{"formula": "Y₃Mg₃PtAl₂", "sg": "P6̄2m", "xc": "r2SCAN", "mean Bader basin volume (Y) [Å³]": 18.2, "mean Bader basin volume (Mg) [Å³]": 7.9, "mean Bader basin volume (Pt) [Å³]": 46.0, "mean Bader basin volume (Al) [Å³]": 41.0}
{"formula": "Rb₆AuBr₃Cl₂", "sg": "C2/m", "xc": "r2SCAN+rVV10", "mean Bader basin volume (Rb) [Å³]": 29.3, "mean Bader basin volume (Au) [Å³]": 50.7, "mean Bader basin volume (Br) [Å³]": 48.3, "mean Bader basin volume (Cl) [Å³]": 41.3}
{"formula": "La₂Pt₃AuSb₄", "sg": "P4̄m2", "xc": "r2SCAN", "mean Bader basin volume (La) [Å³]": 23.4, "mean Bader basin volume (Pt) [Å³]": 24.8, "mean Bader basin volume (Au) [Å³]": 23.6, "mean Bader basin volume (Sb) [Å³]": 22.4}
{"formula": "Cu₅Ga₃", "sg": "Cmmm", "xc": "r2SCAN", "mean Bader basin volume (Cu) [Å³]": 12.2, "mean Bader basin volume (Ga) [Å³]": 13.4}